Calculated properties

* orthorhombic Hf₀.₅Zr₀.₅O₂ slab between the (111) surfaces of two TiN electrodes, with a further 5.6 O atoms per square nanometre, Zr atom (bonded to 6 O at 2.08 to 2.40 Å and 1 N at 2.10 Å; bonded to the added N; 2.7 Å into the orthorhombic Hf0.5Zr0.5O2 from the electrode's outer plane that the polarization points away from) at N on O's site (1.3 Å outside the electrode's outer plane that the polarization points away from) in a stack: r2SCAN ΔSCF (remark: atoms' shifts narrowly missed their lab check; one small model of the interface; the oxide has a head-to-head domain wall; a final state screened by an electron from the metal, up to 1 eV under the poorly screened one; the oxide's binding energies are probably too high) difference of the Zr 3d binding energy from that of gaseous ZrF4 (the solid's counted from the Fermi level, and the gas's from the vacuum level) -9.26 eV
* 4H-carborundum, pair made of a vanadium atom occupying a silicon lattice site and a silicon vacancy, ground-state structure at each charge state q: DFT-HSE06 (remark: the spin is unsure; not checked against measurements) relaxation volume (charge -2, Fermi level at the valence band top) 4.6 Å³, relaxation volume (charge -2, Fermi level at the conduction band bottom) 3.9 Å³, slope of the formation energy with tensile biaxial strain in the (001) plane (charge -2, Fermi level at the valence band top) -139 meV/%, slope of the formation energy with tensile strain under uniaxial stress along [100] (charge -2, Fermi level at the valence band top, minimum over orientations) -76 meV/%, slope of the formation energy with tensile strain under uniaxial stress along [100] (charge -2, Fermi level at the valence band top, maximum over orientations) -30 meV/%
* clean Co(0001), ordered monolayer of the carboxylic acid C13H10O2 (R-COOH → RCOO* + ½ H2, R = biphenyl-4-yl), surface density 3.17 molecules per nm², 1 in each cell: r2SCAN+rVV10 on rev-vdW-DF2 geometries (remark: this kind of calculation missed its lab check; such changes were mostly too negative) change in work function on coating -1.41 eV
* N adsorbed on clean Si(100)-p(2×2) with tilted dimers, 6.8 atoms/nm², reaction NH3(g) → N(surface) + 3/2 H2(g), in-plane supercell area: 1.18 nm2: rev-vdW-DF2//r2SCAN+rVV10 (remark: r2SCAN+rVV10 missed its lab check on metals; a rebuilt layer, which a real surface needn't reach) mean reaction energy (from zero up to this coverage) -0.38 eV
* LuSi (Cmcm), randomly placed Si atoms on Lu sites, 6.2 per 100 lattice sites, or 12% of the Lu sites: DFT-PBEsol (remark: many defects may have changed form on relaxing) density 7.89 g/cm³, volume change from the perfect crystal with as many sites (uncertain by 0.5 points or more) -0.9 %
* clean Ru(0001), band of the C-H stretch of CH3 bonded to Si (the higher in wavenumber of 2 such; one mode per cell) at the reacting site after the step SiMe3* → SiMe2* + Me* (earlier: SiMe3(NMe2) dissociates at its bond to NMe2), slab model with a cell area of 1.0 nm²: DFT-PBEsol (remark: such values missed their lab check in r2SCAN+rVV10; the product may have lower forms) harmonic wavenumber 2958 cm-1
* gaseous Co(EtCp)2: ωB97M-V//ωB97X-D3(BJ) ground-state spin multiplicity 2
* silicon–carbon bond cleavage by HF under aqueous conditions for SiC or SiCO modeled as the cluster SiF₃-CH₂CH₂SiH₃, associative pathway, 3 additional explicit waters, etchant concentration 1 mol/L: B3LYP-D4/C-PCM (remark: this method missed its lab check) Gibbs energy rise at 25 °C (between the two points that set ωB97M-V's barrier) 150.7 kJ/mol
* amorphous SrTiO3, reaction Ti-O + H2 → Ti-H + H-O of one molecule with one Ti-O bond, lowest found in a search over such bonds: PBE0-D3(BJ) on r2SCAN+rVV10 geometries (remark: the same calculation in r2SCAN+rVV10 missed its lab check on reaction energies; a learned potential made the glass; the search is unsure in glasses with a metal; reducing the cations instead may be far more favourable; the attacked bond doesn't fully break) reaction energy (from the free gas and the empty glass, negative if favourable) -0.10 eV
* the aqueous equilibrium [Mn(C6H6O7)(H2O)3] + H2O ⇌ [Mn(C6H5O7)(H2O)4]⁻ + H⁺, ligand, in any protonation state: citrate: r2SCAN-D4/SMD//B3LYP-D4 with no outer waters and a literature proton hydration energy (remark: the same calculation in ωB97M-V/SMD missed its lab check; the method's mean absolute error on like measurements is 4.0 log units) pKa at 25 °C 8.3
* amorphous oxide with a metal composition of In:Ga:Zn = 2:3:1, O atom (bonded to 1 In and 3 Ga; 3.46 Å from the defect) at an O vacancy (charge +2; the missing O was bonded to 1 In, 2 Ga and 1 Zn; nearest metals Zn at 2.2 Å, Ga at 2.3 Å, Ga at 2.3 Å, In at 2.5 Å and Ga at 3.3 Å): LAK on r2SCAN geometries (remark: such values missed their lab check; a learned potential made the glass; includes a lasting rearrangement of the glass) quadrupole coupling C_Q of ¹⁷O 3.30 MHz
* gas-phase dissociative electron attachment e⁻ + Ti(NHtBu)(OMe)3 → Ti(NHtBu)(OMe)2 + OCH3⁻: r2SCAN-D4//ωB97X-D3(BJ) (remark: not checked against measurements) thermochemical threshold energy at 0 K 2.72 eV
* bromine transfer to the surface (SiBr₄* → SiBr₃* + Br*) on Si-terminated Mo₃Si(110) with an initial Si adatom density of 11.8 nm⁻², periodic surface cell of 1.35 square nanometres: r2SCAN+rVV10//rev-vdW-DF2 (remark: the same calculation in rev-vdW-DF2 missed its lab check on clean surfaces' barriers; the saddle is mainly another motion than the bond's breaking; it binds differently on the clean surface; the clean surface's value is doubtful) energy of the transition state less that on the clean surface, both relative to the gas 0.36 eV
* cubic elemental tantalum (Ta) (Im-3m), unsupported nanowire of diameter 1.54 nm with its axis along [110], made, 48 atoms in one repeat length: RPBE on rescaled r2SCAN geometries (remark: not checked against measurements) excess energy over the bulk crystal (0 K) 0.747 eV/atom, excess energy per nominal surface area (0 K) 2.50 J/m²
* aqueous-phase Si–C bond cleavage by H2O in a Si(OH)₃-CH₃ cluster model of low-k organosilicate glass, no added explicit water, 1 mol L⁻¹ etchant, direct reaction path bypassing any adduct: LC-ωPBE-D3(BJ)/SMD//B3LYP-D4 (remark: this method missed its lab check) Gibbs energy barrier at 25 °C (largest rise from the reactants or any minimum reached first) 210.3 kJ/mol, log10 of the Eyring rate per bond in s⁻¹ (25 °C, in pure water) -24.0
* amorphous In-Ga-Zn oxide (In:Ga:Zn = 5:1:6), In atom (with a share of the trapped electrons; neighbours O at 2.10, 2.10 and 2.19 Å; nearest metal In at 3.02 Å; 1.81 Å from the defect) at an O vacancy (charge 0; the missing O was bonded to 2 In and 2 Zn; nearest metals In at 1.8 Å, In at 1.9 Å, Zn at 2.0 Å, Zn at 2.6 Å and Ga at 3.7 Å): DFT-r2SCAN (remark: not checked against measurements; a learned potential made the glass; with the core hole its sign may differ) initial-state In 1s binding-energy shift (relative to its element's mean in the defect-free film) -0.09 eV, initial-state In 1s binding-energy shift (relative to the same atom without the defect) 0.00 eV
* hydroxylated β-Ga2O3(010), with 5.8 terminal OH and 5.8 bridging OH per nm², N atom (in C8H26HfN4; bonded to H, 2 C and Hf; donating an H bond to O; one of 2 alike) of reacted Hf(NMe2)4 (turned into C8H26HfN4 (with H2 from the slab, on O)), coverage 0.73 per nm²: HSE06 ΔSCF on r2SCAN+rVV10 geometries (remark: not checked against measurements; other products may be lower) core-level N 1s binding-energy shift (relative to N bonded to 2 C and Hf in gaseous Hf(NMe2)4) 1.82 eV
* Mo(C₆H₆)(CO)₃* → Mo(CO)₃* + C₆H₆* on NH/Mo(110) (NH precoverage = 9.1 nm⁻²), periodic surface cell of 1.75 square nanometres: harmonic transition-state theory on optB88-vdW//rev-vdW-DF2 (remark: the same calculation in rev-vdW-DF2 missed its lab check on clean surfaces' barriers; counts from the reactant's rearranged layer; the top may be too high, as its layer is in a higher form than the reactant's; only an estimate, as no saddle converged; may be too fast, as any rise to the separated fragments isn't counted) log10 of the reaction probability per collision from the gas (300 °C, if the layer doesn't block it) 0.0
* gaseous Sc(SiH3)3, name: tris(silyl)scandium: binary-encounter-Bethe (BEB) theory on G0W0 levels//ωB97X-D3(BJ) (remark: not checked against measurements) total electron-impact ionization cross section at 10 eV 0.495 Å², total electron-impact ionization cross section at 12 eV 1.69 Å², total electron-impact ionization cross section at 15 eV 5.25 Å², total electron-impact ionization cross section at 20 eV 10.4 Å², total electron-impact ionization cross section at 30 eV 16.3 Å², total electron-impact ionization cross section at 50 eV 19.4 Å²
* Ruddlesden-Popper Sr₄Ti₃O₁₀ with Sr-site Ca substitution (x = 1/2 per formula unit), relaxed to zero stress, space group P1, axes of the undistorted Ruddlesden-Popper cell, a ≤ b: DFT-PBEsol (remark: not checked against measurements) lattice constant a 3.885 Å, lattice constant b 3.890 Å, lattice constant c 27.779 Å, volume per formula unit 209.89 Å³, mean bond angle at the anions that join octahedra 172.5 degrees, largest deviation of a cell angle from 90° 0.2 degrees
* fluorinated anatase TiO2(101), with 5.2 terminal F and 5.2 bridging F per nm², surface F atom (bonded to Ti, and to Mo of the adsorbate; level with the adsorbate-free surface's top heavy atom) beside reacted MoO2Cl2 (turned into Cl2FMoO2 (with F from the slab, on F and Ti)), coverage 0.86 per nm²: r2SCAN ΔSCF on r2SCAN+rVV10 geometries (remark: its lab check passed, but had no case like this; other products may be lower) core-level F 1s binding energy (from the vacuum level of the adsorbate-free surface, calibrated to one measured line) 691.42 eV
* free-standing (001) slab of tetragonal (P42/nmc) ZrO₂ with 6 cation layers, indices based on a 3.6 × 3.6 × 5.2 Å unit cell, F substituted for 2 O per 26 Å² on each face, 2 F per O removed: r2SCAN+rVV10 (remark: not checked against measurements; the bare film is only metastable; it may have no barrier to the lower form; only metastable) energy change from the bare film (per O replaced by 2 F, taking up HF and giving off H2O, negative if favorable) -2.036 eV, change in ionisation energy from the bare film (from the bulk band edge, mean of both faces) 0.59 eV
* first TS in the aqueous-phase, H₃PO₄-promoted hydrolysis of the Si-Ge bond of SiGe modeled as the cluster Si(OH)₃-GeH₃, 3 further explicit waters, etchant at 1 mol/L, associative path; at this point: Si-O forms: B3LYP-D4/C-PCM Si-Ge distance (bond to the leaving group) 2.387 Å, magnitude of the imaginary frequency 67 cm-1, Si-O distance (forming bond) 2.236 Å, angle between the forming bond and the bond to the leaving group 81 degrees
* clean (111) surface of bixbyite Y₂O₃, ligand transfer O* + SiF4 → O-SiF3* + F*, which hands F to a top Y atom (originally bonded to 5 O), in-plane supercell area: 1.94 nm2: rev-vdW-DF2//r2SCAN+rVV10 (remark: not checked against measurements; the barrier may be largely the molecule's release from another site; the ligand ends on another atom) activation barrier (from the adsorbed state) 0.28 eV, transition-state energy (relative to the separated reactants) -1.84 eV, reverse barrier 0.76 eV
* amorphous In-Ga-O with In:Ga = 2:1, O atom (bonded to 4 In at 2.05 to 2.32 Å), pristine, quenched model 6: DFT-r2SCAN (remark: such values missed their lab check; a learned potential made the glass) quadrupole coupling C_Q of ¹⁷O 1.96 MHz, field-gradient asymmetry η 0.29
* amorphous In-Ga-O with In:Ga = 1:2, Ga atom (bonded to 4 O; 2.09 Å from the defect) at an O vacancy (charge +2; the missing O was bonded to 3 Ga; nearest metals Ga at 2.1 Å, Ga at 2.4 Å, Ga at 2.5 Å, In at 3.2 Å and Ga at 3.3 Å): DFT-r2SCAN (remark: not checked against measurements; a learned potential made the glass; without the cell's charged background, about 0.2 eV higher per unit of positive charge; with the core hole its sign may differ) initial-state Ga 1s binding-energy shift (relative to its element's mean in the defect-free film) 0.01 eV, initial-state Ga 1s binding-energy shift (relative to the same atom without the defect) 0.02 eV
* oxidation of the In–As bond in In(OH)₂(H₂O)-AsH₂ (a cluster model of InAs) by aqueous H₂O₂ in the presence of H₃O⁺, 3 extra explicit water molecules, etchant 1 M with components pre-complexed, non-lowest alternative, multi-step oxidation: ωB97M-V/SMD//B3LYP-D4 (remark: this method missed its lab check; the vibrations don't confirm a saddle; probably too high, as this functional overestimates saddles with a long O-O bond; the metal has fewer neighbors than in many solids, so may react far more easily than its film; the metal may hold too few waters; ωB97M-V's barriers on metals are below measured ones) Gibbs energy barrier at 25 °C (largest rise from the reactants or any minimum reached first) 110.9 kJ/mol
* monoclinic indium gallium zinc oxide (InGaZnO₄) (P2/m), iridium atom occupying a gallium lattice site, Ga and Zn ordered in rows, charge 0, spin 1, about Cs symmetry, nucleus: In with 6 O at 2.16 to 2.25 Å, 3.72 Å from the atom with the most spin: r2SCAN on HSE06 geometries (remark: the isotropic part lacks core polarization) isotropic ¹¹⁵In hyperfine coupling a 6.53 MHz, axial ¹¹⁵In hyperfine coupling b (A∥ = a + 2b) 0.51 MHz
* C-doped InN (P63mc, 2.78% of In sites substituted, 8.9×10²⁰ cm⁻³), neutral dopants repeated periodically, r2SCAN lattice constants of the undoped host, site symmetry m (Cs), SOC neglected: DFT-r2SCAN (remark: not checked against measurements) number of free electrons per dopant 1
* amorphous oxide with a metal composition of In:Ga:Zn = 2:1:1, Zn atom (neighbours O at 1.90, 1.97 and 2.02 Å; H at 1.64 Å; nearest metal Zn at 2.72 Å; 1.64 Å from the defect) at an O vacancy with one H 2.3 Å away (charge -1; as H on metal; the missing O was bonded to 1 In, 1 Ga and 1 Zn; the metals nearest to the vacant site are Ga at 1.6 Å, In at 1.8 Å, Zn at 2.6 Å, Zn at 2.9 Å and Ga at 3.4 Å): r2SCAN ΔSCF (remark: not checked against measurements; a learned potential made the glass; metals trap two of the electrons, and in HSE06 such forms are almost never as stable as charge +1; without the cell's charged background, about 0.2 eV higher per unit of positive charge) core-level Zn 2p binding-energy shift (relative to its element's mean in the defect-free film) -0.48 eV
* dissociation of adsorbed RhF₆ into adsorbed RhF₅ and F on NH-precovered Rh(111) (6.0 NH per nm²), periodic surface cell of 1.01 square nanometres: optB88-vdW//rev-vdW-DF2 (remark: the same calculation in rev-vdW-DF2 missed its lab check on clean surfaces' barriers; the layer rearranges into a higher form than its reference, and a lower one may exist; any barrier to entering the layer is left out) energy of the transition state relative to the gas-phase reactant -4.34 eV
* Ge(100)-(2×1), with one SH and one H on each dimer, and every SH on the same side of the row, surface S atom (bonded to H and Ge, and to Al of the adsorbate; 0.2 Å below the adsorbate-free surface's top heavy atom) beside the adsorbed product of the step S-H* + AlMe3 → S-AlMe2* + CH4, coverage 0.78 per nm²: r2SCAN on r2SCAN+rVV10 geometries (remark: the product may have lower forms) Bader charge of S (ground state) -0.50 e, Bader charge of S (with the core hole, counting its charge) -0.37 e